Computed values

* α-GaN, defect pair of a missing Ga atom and F at an interstitial site, total magnetization (μB): 1 for q = -1, 0 for q = -2: DD-r²SCAN + one-dimensional multiphonon theory with HSE06 coupling (remark: from an extrapolated curve; other routes probably dominate; such values missed their lab check badly, and real capture can be far faster) direct nonradiative multiphonon hole capture cross section at T = 300 K, initial charge state -2 3.5e-23 cm²
* β-N4Si3, defect pair of B replacing Si and a missing N atom, N site with Si coordination number 3 and average bond distance 1.73 Å, supercell moment 1 μB for charge -1, 0 μB for charge -2: r²SCAN + one-dimensional multiphonon theory with HSE06 coupling (remark: one charge is never the lowest (negative U); the pair isn't bound at some charges; the carrier changes its orbital on the way; one vibration describes it poorly; such values missed their lab check badly, and real capture can be far faster) direct multiphonon electron capture cross-section at 300 K, charge state -1 1.6e-23 cm²
* 4H-CSi, Fe replacing Si, Si(h) site, total magnetization 5 μ_B (q = -1) and 4 μ_B (q = -2): HSE06 + one-dimensional multiphonon theory (remark: such values missed their lab check badly, and real capture can be far faster) direct multiphonon electron capture cross-section at 300 K, charge state -1 9.3e-19 cm², direct multiphonon electron capture cross-section at 150 K, charge state -1 2.7e-19 cm², direct multiphonon electron capture cross-section at 450 K, charge state -1 1.5e-18 cm², electron trapping coefficient at 300 K via direct multiphonon emission, trap charge state -1 prior to capture 1.8e-11 cm³/s, E_σ for electron capture near 300 K, initial charge state q = -1 0.04 eV
* α-Al2O3, F replacing O, total magnetization (μB): 1 for q = 0, 0 for q = -1: HSE06 + one-dimensional multiphonon theory (remark: one charge is never the lowest (negative U); it has rearranged away from the named sites; one vibration describes it poorly; from an extrapolated curve; such values missed their lab check badly, and real capture can be far faster) direct multiphonon electron capture cross-section at 300 K, charge state 0 2.3e-16 cm², direct multiphonon electron capture cross-section at 150 K, charge state 0 2.6e-18 cm², direct multiphonon electron capture cross-section at 450 K, charge state 0 1.6e-15 cm², electron trapping coefficient at 300 K via direct multiphonon emission, trap charge state 0 prior to capture 4.4e-09 cm³/s, E_σ for electron capture near 300 K, initial charge state q = 0 0.14 eV
* HfZrO4 [Pc], interstitial N, net spin 1 μB at charge -2 and 0 μB at charge -3: HISS + one-dimensional multiphonon theory with HSE06 coupling (remark: one charge is never the lowest (negative U); the same atoms are lower as another defect; the host also self-traps holes; from an extrapolated curve; other routes probably dominate; such values missed their lab check badly, and real capture can be far faster) direct nonradiative multiphonon hole capture cross section at T = 300 K, initial charge state -3 1.4e-22 cm²
* zinc-blende SiGe [F-43m], vacancy of Si next to interstitial O, an ordered alloy, net spin 1 μB at charge -1 and 0 μB at charge -2: r²SCAN + one-dimensional multiphonon theory with HSE06 coupling (remark: the same atoms are lower as another defect; such values missed their lab check badly, and real capture can be far faster) direct multiphonon electron capture cross-section at 300 K, charge state -1 1.3e-16 cm²
* low quartz (O2Si), defect pair of Ge replacing Si and Na at an interstitial site, total magnetization (μB): 1 for q = 0, 0 for q = -1, metastable minimum for q = 0: HISS + one-dimensional multiphonon theory with HSE06 coupling (remark: it has rearranged away from the named sites; one charge is never the lowest (negative U); such values missed their lab check badly, and real capture can be far faster) direct multiphonon electron capture cross-section at 300 K, charge state 0 9.6e-24 cm²
* wurtzite ZnO [P63mc], Ag on Zn's site next to a vacancy of O, net spin 0 μB at charge +1 and 1 μB at charge 0: HSE06 + one-dimensional multiphonon theory (remark: one charge is never the lowest (negative U); other routes probably dominate; such values missed their lab check badly, and real capture can be far faster) direct nonradiative multiphonon hole capture cross section at T = 300 K, initial charge state 0 1e-19 cm², direct nonradiative multiphonon hole capture cross section at T = 150 K, initial charge state 0 2.4e-20 cm², direct nonradiative multiphonon hole capture cross section at T = 450 K, initial charge state 0 2.9e-19 cm², nonradiative hole capture coefficient at 300 K, direct multiphonon emission, for a centre initially in charge state 0 9.2e-13 cm³/s, apparent activation energy E_σ for hole capture at charge 0, from the cross-section near 300 K 0.06 eV
* diamond cubic Si [Fd-3m, No. 227], defect pair of a Bi substitutional and a C substitutional, total magnetization (μB): 0 for q = +1, 1 for q = 0: HSE06 + one-dimensional multiphonon theory (remark: from an extrapolated curve; near or past the s-wave limit, so it only shows fast capture; such values missed their lab check badly, and real capture can be far faster) direct multiphonon electron capture cross-section at 300 K, charge state +1 1e-13 cm², direct multiphonon electron capture cross-section at 150 K, charge state +1 1.1e-13 cm², direct multiphonon electron capture cross-section at 450 K, charge state +1 1.1e-13 cm², electron trapping coefficient at 300 K via direct multiphonon emission, trap charge state +1 prior to capture 2.2e-06 cm³/s, E_σ for electron capture near 300 K, initial charge state q = +1 0.00 eV
* GaInO4Zn [P2/m, No. 10], defect pair of a Ga antisite on the Zn site and a missing In atom, with an ordered cation distribution, In sublattice site surrounded by 6 O at 2.19 Å on average, net spin moment 1 μB when the charge is -1 and 0 μB when it is -2: r²SCAN + one-dimensional multiphonon theory with HSE06 coupling (remark: such values missed their lab check badly, and real capture can be far faster) direct multiphonon electron capture cross-section at 300 K, charge state -1 3.9e-19 cm²
* monoclinic O2Zr, C at an interstitial site, total magnetization (μB): 1 for q = +1, 0 for q = 0: DD-r²SCAN + one-dimensional multiphonon theory with HSE06 coupling (remark: one charge is never the lowest (negative U); near or past the s-wave limit, so it only shows fast capture; such values missed their lab check badly, and real capture can be far faster) direct multiphonon electron capture cross-section at 300 K, charge state +1 5.6e-15 cm²
* monoclinic HfO2 [P21/c], Si on Hf's site next to a vacancy of O, on the O site with 3 Hf neighbours at a mean 2.08 Å, net spin 1 μB at charge +1 and 0 μB at charge 0, in a metastable form at charge +1: r²SCAN + one-dimensional multiphonon theory with HSE06 coupling (remark: one charge is never the lowest (negative U); the host also self-traps holes; depends on where the coupling is taken; such values missed their lab check badly, and real capture can be far faster) direct nonradiative multiphonon hole capture cross section at T = 300 K, initial charge state 0 1.6e-19 cm²
* bixbyite In2O3 [Ia-3, No. 206], Pd replacing In, In site with O coordination number 6 and average bond distance 2.18 Å, supercell moment 0 μB for charge +1, 1 μB for charge 0: DD-r²SCAN + one-dimensional multiphonon theory with HSE06 coupling (remark: other routes probably dominate; such values missed their lab check badly, and real capture can be far faster) direct multiphonon electron capture cross-section at 300 K, charge state +1 5.1e-16 cm²
* zinc-blende GaAs [F-43m], Au on Ga's site, net spin 1 μB at charge -1 and 0 μB at charge -2: HSE06 + one-dimensional multiphonon theory (remark: from an extrapolated curve; other routes probably dominate; such values missed their lab check badly, and real capture can be far faster) direct nonradiative multiphonon hole capture cross section at T = 300 K, initial charge state -2 4.3e-23 cm², direct nonradiative multiphonon hole capture cross section at T = 450 K, initial charge state -2 8.3e-21 cm², nonradiative hole capture coefficient at 300 K, direct multiphonon emission, for a centre initially in charge state -2 6.6e-16 cm³/s, apparent activation energy E_σ for hole capture at charge -2, from the cross-section near 300 K 0.34 eV
* cubic Y2O3 [Ia-3], Fe on Y's site, on the Y site with 6 O neighbours at a mean 2.28 Å, net spin 4 μB at charge +1 and 5 μB at charge 0: HISS + one-dimensional multiphonon theory with HSE06 coupling (remark: the host also self-traps holes; such values missed their lab check badly, and real capture can be far faster) direct nonradiative multiphonon hole capture cross section at T = 300 K, initial charge state 0 1.5e-15 cm²
* C [Fd-3m], In on C's site, net spin 1 μB at charge 0 and 0 μB at charge -1: HSE06 + one-dimensional multiphonon theory (remark: from an extrapolated curve; other routes probably dominate; such values missed their lab check badly, and real capture can be far faster) direct nonradiative multiphonon hole capture cross section at T = 300 K, initial charge state -1 1.5e-24 cm², direct nonradiative multiphonon hole capture cross section at T = 150 K, initial charge state -1 1.7e-24 cm², direct nonradiative multiphonon hole capture cross section at T = 450 K, initial charge state -1 3.3e-24 cm², nonradiative hole capture coefficient at 300 K, direct multiphonon emission, for a centre initially in charge state -1 2.2e-17 cm³/s, apparent activation energy E_σ for hole capture at charge -1, from the cross-section near 300 K 0.03 eV